Computed values

With PBEsol, we obtain for CsRbNbCl4Br2 (space group I-4m2) (+3% uniaxial strain along [001]) an electronic DOS in a window of about ±0.2 eV centered on the Fermi energy of 1.127 states/eV per atom, an E<sub>strain</sub> of 1.013 meV/atom and a uniaxial tensile stress (negative in compression) of 0.406 GPa.
With PBEsol, we obtain for InNi<sub>2</sub>U<sub>2</sub> (space group P4/mbm) (+2.4% equibiaxial strain in (001), other strain components zero) an electronic DOS in a window of about ±0.2 eV centered on the Fermi energy of 2.620 states/eV per atom, a spin polarisation of the electronic states near the Fermi level of 68.55 % and a largest on-site spin moment of 1.144 Bohr magnetons.